Computed values

We ran DFT (PBE) on Sr₂RuNbO₆ (No. 123) (-3% (001) biaxial strain) (remark: doubtful) and found that its density of states within about 0.2 eV of the Fermi level is 0.323 states/eV per atom, its spin polarisation near the Fermi level is -10.57 %, its largest spin moment on one atom is 0.521 μB and its energy relative to the unstrained cell is 32.35 meV/atom.

When HfSe₂ (No. 205) (external pressure of 2 GPa) is calculated with DFT-LDA, the volume is 22.1 Å³/atom.

We ran SCAN on In₃Al (No. 187) and found that its theoretical band gap is 0.00 eV.

We ran DFT (PBEsol) on Tl₂PbSe₃ (No. 12) and found that its mean distance from the Pb site to its 4 nearest neighbours is 2.980 Å.